We ran r2SCAN meta-GGA on YNiGa3Ge (#107) and found that its NN Ni–Ge separation is 2.25 Å, its NN Ni–Ga separation is 2.32 Å and its NN Y–Ge separation is 2.95 Å.

When Sr5Pt2 (#15) is calculated with r2SCAN meta-GGA, the NN Sr–Pt separation is 3.03 Å.

When Au3Bi (#59) is calculated with r2SCAN meta-GGA, the NN Au–Au separation is 2.82 Å and the NN Au–Bi separation is 3.08 Å.

We ran r2SCAN+rVV10 on Ag4Te2SeS5 (#38) and found that its NN Te–S separation is 2.38 Å, its NN Ag–S separation is 2.51 Å and its NN Ag–Se separation is 2.53 Å.

When RbLiReBr6 (#163) is calculated with r2SCAN+rVV10, the NN Re–Br separation is 2.52 Å, the NN Li–Br separation is 2.69 Å and the NN Rb–Br separation is 3.37 Å.

When HfZr12Bi3 (#47) is calculated with r2SCAN meta-GGA, the NN Zr–Zr separation is 2.76 Å, the NN Hf–Zr separation is 3.15 Å and the NN Zr–Bi separation is 3.16 Å.

We ran r2SCAN+rVV10 on C15H14N2OS2 (#2) and found that its NN H–N separation is 1.02 Å, its NN C–H separation is 1.08 Å, its NN C–O separation is 1.23 Å, its NN C–N separation is 1.34 Å, its NN C–C separation is 1.38 Å and its NN C–S separation is 1.68 Å.

When CrRh9Pt2 (#123) is calculated with r2SCAN meta-GGA, the NN Cr–Rh separation is 2.66 Å, the NN Rh–Rh separation is 2.66 Å and the NN Rh–Pt separation is 2.69 Å.

We ran r2SCAN meta-GGA on CaNi2Sn (#194) and found that its NN Ni–Sn separation is 2.52 Å and its NN Ca–Ni separation is 2.80 Å.

We ran r2SCAN meta-GGA on BaScO3 (Pm-3m) and found that its NN Sc–O separation is 2.09 Å and its NN Ba–O separation is 2.95 Å.

We ran r2SCAN meta-GGA on Ba2PtAu3Ge4 (P-4m2) and found that its NN Au–Ge separation is 2.61 Å, its NN Pt–Ge separation is 2.61 Å and its NN Ba–Ge separation is 3.49 Å.

We ran r2SCAN meta-GGA on Ca6AuN3 (#11) and found that its NN Ca–N separation is 2.34 Å and its NN Ca–Au separation is 3.09 Å.

We ran r2SCAN meta-GGA on Fe2VS4 (#8) and found that its NN Fe–S separation is 2.31 Å and its NN V–S separation is 2.34 Å.

When Tl2LaPmS4 (P2/m) is calculated with r2SCAN+rVV10, the NN Pm–S separation is 2.83 Å, the NN La–S separation is 2.88 Å and the NN Tl–S separation is 3.22 Å.

When Y3Co2 (#58) is calculated with r2SCAN meta-GGA, the NN Co–Co separation is 2.26 Å and the NN Y–Co separation is 2.79 Å.

We ran r2SCAN meta-GGA on TiP4O12 (C2/c) and found that its NN P–O separation is 1.45 Å and its NN Ti–O separation is 1.91 Å.